{"formula": "Ca2NI", "sg": "R-3m", "xc": "r²SCAN+rVV10", "volume [Å³/atom]": 22.4}
{"formula": "MoReO6", "sg": "P4/nmm", "xc": "r²SCAN+U", "volume [Å³/atom]": 13.5}
{"formula": "MgHf2O5", "sg": "Cmcm", "xc": "r2SCAN meta-GGA", "volume [Å³/atom]": 13.2}
{"formula": "HgFeVO4", "sg": "F-43m", "xc": "r²SCAN+U", "volume [Å³/atom]": 20.0}
{"formula": "Zn5CoMo12Si3O48", "sg": "I-4", "xc": "r²SCAN+U", "volume [Å³/atom]": 50.9}
{"formula": "Ba4CaGe", "sg": "P4/mmm", "xc": "r2SCAN meta-GGA", "volume [Å³/atom]": 49.8}
{"formula": "HoNiPb", "sg": "F-43m", "xc": "r2SCAN meta-GGA", "volume [Å³/atom]": 22.2}
{"formula": "KSr7Ti5V3N16", "sg": "P4mm", "xc": "r2SCAN meta-GGA", "volume [Å³/atom]": 14.2}
{"formula": "AgCu7Ir8Re8S32", "sg": "I-42m", "xc": "HSE06 hybrid DFT", "volume [Å³/atom]": 16.9}
{"formula": "Sc2SbTe5", "sg": "P-3m1", "xc": "r²SCAN+rVV10", "volume [Å³/atom]": 31.3}
{"formula": "Ni3Pd5Cu4", "sg": "P4/mmm", "xc": "r2SCAN meta-GGA", "volume [Å³/atom]": 12.8}
{"formula": "Ba2OsC2", "sg": "Cmc21", "xc": "r2SCAN meta-GGA", "volume [Å³/atom]": 23.1}
{"formula": "ReCoCu2AuGe", "sg": "C2/m", "xc": "r2SCAN meta-GGA", "volume [Å³/atom]": 13.8}
{"formula": "Ag3CuTeS", "sg": "P21", "xc": "HSE06+D3", "volume [Å³/atom]": 18.9}
{"formula": "ZnWO3", "sg": "Fddd", "xc": "r²SCAN+U", "volume [Å³/atom]": 11.7}
{"formula": "Cu2W2O7", "sg": "C2/m", "xc": "HSE06 hybrid DFT", "volume [Å³/atom]": 13.5}